Cr₂GeS₆Sc (space group R3) was studied in r2SCAN, where its plasma frequency equals 0.99 eV, its rms Fermi velocity equals 1.93 ×10⁵ m/s, its resistivity times mean free path equals 107 ×10⁻¹⁶ Ω m², its lowest plasma frequency equals 0.98 eV, its highest plasma frequency equals 1.01 eV and its resistivity times mean free path along best axis equals 98.6 ×10⁻¹⁶ Ω m².
Within r2SCAN, CoNi₈Rh₄ (space group C2/m) is found to have a plasma frequency of 4.21 eV, a rms Fermi velocity of 2.88 ×10⁵ m/s, a resistivity times mean free path of 10.4 ×10⁻¹⁶ Ω m², a lowest plasma frequency of 3.70 eV, a highest plasma frequency of 4.61 eV and a resistivity times mean free path along best axis of 9.58 ×10⁻¹⁶ Ω m².
Al₄GaV₄ (space group I4/mmm) was studied in r2SCAN, where its plasma frequency equals 2.91 eV, its rms Fermi velocity equals 3.68 ×10⁵ m/s, its resistivity times mean free path equals 22.9 ×10⁻¹⁶ Ω m², its lowest plasma frequency equals 2.52 eV, its highest plasma frequency equals 3.57 eV and its resistivity times mean free path along best axis equals 15.5 ×10⁻¹⁶ Ω m².
LaPd₄Zn₆ (space group P6̄m2) was studied in r2SCAN, where its plasma frequency equals 4.49 eV, its rms Fermi velocity equals 6.21 ×10⁵ m/s, its resistivity times mean free path equals 16.1 ×10⁻¹⁶ Ω m², its lowest plasma frequency equals 3.61 eV, its highest plasma frequency equals 5.86 eV and its resistivity times mean free path along best axis equals 10.0 ×10⁻¹⁶ Ω m².
MnO₆PtRh (space group P3̄1c) was studied in r2SCAN, where its plasma frequency equals 0.98 eV, its rms Fermi velocity equals 1.08 ×10⁵ m/s, its resistivity times mean free path equals 58.6 ×10⁻¹⁶ Ω m², its lowest plasma frequency equals 0.96 eV, its highest plasma frequency equals 0.99 eV and its resistivity times mean free path along best axis equals 58.3 ×10⁻¹⁶ Ω m².
Within r2SCAN, Sc12Cu5In (space group Immm) is found to have a plasma frequency of 1.25 eV, a rms Fermi velocity of 1.43 ×10⁵ m/s, a resistivity times mean free path of 51.1 ×10⁻¹⁶ Ω m², a lowest plasma frequency of 1.11 eV, a highest plasma frequency of 1.38 eV and a resistivity times mean free path along best axis of 42.7 ×10⁻¹⁶ Ω m².
Within r2SCAN, Au₄InZn (space group Imma) is found to have a plasma frequency of 7.45 eV, a rms Fermi velocity of 11.7 ×10⁵ m/s, a resistivity times mean free path of 10.7 ×10⁻¹⁶ Ω m², a lowest plasma frequency of 7.03 eV, a highest plasma frequency of 8.20 eV and a resistivity times mean free path along best axis of 8.89 ×10⁻¹⁶ Ω m².
Ca₂Cu₂Ge₃ (space group Cmcm) was studied in r2SCAN, where its plasma frequency equals 3.70 eV, its rms Fermi velocity equals 5.62 ×10⁵ m/s, its resistivity times mean free path equals 22.1 ×10⁻¹⁶ Ω m², its lowest plasma frequency equals 2.86 eV, its highest plasma frequency equals 4.49 eV and its resistivity times mean free path along best axis equals 15.0 ×10⁻¹⁶ Ω m².
Within r2SCAN+rVV10, InPa₂Se₆ (space group C2/m) is found to have a plasma frequency of 0.88 eV, a rms Fermi velocity of 1.64 ×10⁵ m/s, a resistivity times mean free path of 106 ×10⁻¹⁶ Ω m², a lowest plasma frequency of 0.07 eV, a highest plasma frequency of 1.46 eV and a resistivity times mean free path along best axis of 38.1 ×10⁻¹⁶ Ω m².
In₃Mg₄Rh (space group P4/mmm) was studied in r2SCAN, where its plasma frequency equals 7.11 eV, its rms Fermi velocity equals 10.7 ×10⁵ m/s, its resistivity times mean free path equals 11.3 ×10⁻¹⁶ Ω m², its lowest plasma frequency equals 6.90 eV, its highest plasma frequency equals 7.21 eV and its resistivity times mean free path along best axis equals 11.1 ×10⁻¹⁶ Ω m².
Within r2SCAN+rVV10, Mo₂Te₆V (space group C2/m) is found to have a plasma frequency of 1.55 eV, a rms Fermi velocity of 2.53 ×10⁵ m/s, a resistivity times mean free path of 58.2 ×10⁻¹⁶ Ω m², a lowest plasma frequency of 0.73 eV, a highest plasma frequency of 2.24 eV and a resistivity times mean free path along best axis of 29.1 ×10⁻¹⁶ Ω m².
Within r2SCAN, Cu₈Pd₂Zn (space group P1̄) is found to have a plasma frequency of 7.13 eV, a rms Fermi velocity of 8.98 ×10⁵ m/s, a resistivity times mean free path of 8.92 ×10⁻¹⁶ Ω m², a lowest plasma frequency of 6.75 eV, a highest plasma frequency of 7.50 eV and a resistivity times mean free path along best axis of 8.21 ×10⁻¹⁶ Ω m².
Within r2SCAN, Sc3TlB (space group Pm-3m) is found to have a plasma frequency of 2.89 eV, a rms Fermi velocity of 2.89 ×10⁵ m/s and a resistivity times mean free path of 19.0 ×10⁻¹⁶ Ω m².
Within r2SCAN, BiSZr₂ (space group R3m) is found to have a plasma frequency of 4.21 eV, a rms Fermi velocity of 4.90 ×10⁵ m/s, a resistivity times mean free path of 14.9 ×10⁻¹⁶ Ω m², a lowest plasma frequency of 3.96 eV, a highest plasma frequency of 4.33 eV and a resistivity times mean free path along best axis of 14.1 ×10⁻¹⁶ Ω m².
B₂CGdRh₂ (space group I4/mmm) was studied in r2SCAN, where its plasma frequency equals 4.58 eV, its rms Fermi velocity equals 5.32 ×10⁵ m/s, its resistivity times mean free path equals 14.0 ×10⁻¹⁶ Ω m², its lowest plasma frequency equals 4.12 eV, its highest plasma frequency equals 4.79 eV and its resistivity times mean free path along best axis equals 13.0 ×10⁻¹⁶ Ω m².
Within r2SCAN, Mo₈Ti (space group I4/mmm) is found to have a plasma frequency of 6.21 eV, a rms Fermi velocity of 6.77 ×10⁵ m/s, a resistivity times mean free path of 9.33 ×10⁻¹⁶ Ω m², a lowest plasma frequency of 5.82 eV, a highest plasma frequency of 6.91 eV and a resistivity times mean free path along best axis of 7.62 ×10⁻¹⁶ Ω m².
Within r2SCAN, BaCaLa₂Rh (space group P4/mmm) is found to have a plasma frequency of 2.48 eV, a rms Fermi velocity of 3.19 ×10⁵ m/s, a resistivity times mean free path of 26.9 ×10⁻¹⁶ Ω m², a lowest plasma frequency of 2.20 eV, a highest plasma frequency of 2.62 eV and a resistivity times mean free path along best axis of 25.1 ×10⁻¹⁶ Ω m².
Within r2SCAN, Y2ZnGa2 (space group P4/mbm) is found to have a plasma frequency of 3.65 eV, a rms Fermi velocity of 5.29 ×10⁵ m/s, a resistivity times mean free path of 20.5 ×10⁻¹⁶ Ω m², a lowest plasma frequency of 3.42 eV, a highest plasma frequency of 3.75 eV and a resistivity times mean free path along best axis of 20.4 ×10⁻¹⁶ Ω m².
Within r2SCAN, CaLa3Al2 (space group Pmc21) is found to have a plasma frequency of 1.82 eV, a rms Fermi velocity of 2.01 ×10⁵ m/s, a resistivity times mean free path of 31.5 ×10⁻¹⁶ Ω m², a lowest plasma frequency of 1.59 eV, a highest plasma frequency of 2.13 eV and a resistivity times mean free path along best axis of 23.0 ×10⁻¹⁶ Ω m².
Within r2SCAN, BiGaSc₂ (space group Cmcm) is found to have a plasma frequency of 2.30 eV, a rms Fermi velocity of 3.34 ×10⁵ m/s, a resistivity times mean free path of 33.9 ×10⁻¹⁶ Ω m², a lowest plasma frequency of 1.55 eV, a highest plasma frequency of 2.64 eV and a resistivity times mean free path along best axis of 26.8 ×10⁻¹⁶ Ω m².
Within r2SCAN, Al₂MnRh₃ (space group P4/mmm) is found to have a plasma frequency of 3.84 eV, a rms Fermi velocity of 5.47 ×10⁵ m/s, a resistivity times mean free path of 20.4 ×10⁻¹⁶ Ω m², a lowest plasma frequency of 2.32 eV, a highest plasma frequency of 4.41 eV and a resistivity times mean free path along best axis of 15.9 ×10⁻¹⁶ Ω m².
Within r2SCAN, Ge₄La₂NiPd₃ (space group P4̄m2) is found to have a plasma frequency of 4.47 eV, a rms Fermi velocity of 4.91 ×10⁵ m/s, a resistivity times mean free path of 12.8 ×10⁻¹⁶ Ω m², a lowest plasma frequency of 2.97 eV, a highest plasma frequency of 5.06 eV and a resistivity times mean free path along best axis of 10.0 ×10⁻¹⁶ Ω m².
Within r2SCAN, Ca₂InIrN (space group P4/mmm) is found to have a plasma frequency of 5.45 eV, a rms Fermi velocity of 6.69 ×10⁵ m/s, a resistivity times mean free path of 11.9 ×10⁻¹⁶ Ω m², a lowest plasma frequency of 5.28 eV, a highest plasma frequency of 5.78 eV and a resistivity times mean free path along best axis of 9.25 ×10⁻¹⁶ Ω m².
La₂Pd₅Sn (space group I4mm) was studied in r2SCAN, where its plasma frequency equals 1.77 eV, its rms Fermi velocity equals 4.77 ×10⁵ m/s, its resistivity times mean free path equals 83.0 ×10⁻¹⁶ Ω m², its lowest plasma frequency equals 1.61 eV, its highest plasma frequency equals 2.05 eV and its resistivity times mean free path along best axis equals 55.8 ×10⁻¹⁶ Ω m².